Simulation summary

We ran GGA-PBE on InAlO3 (P63/mmc) (+2% biaxial strain in the (10-10) plane) (remark: without LO-TO splitting) and found that its highest zone-center phonon is 693 cm⁻¹.
When barium manganate(V) (R-3m, rhombohedral) is calculated with PBEsol+U, the largest spin moment on one atom is 1.872 μB.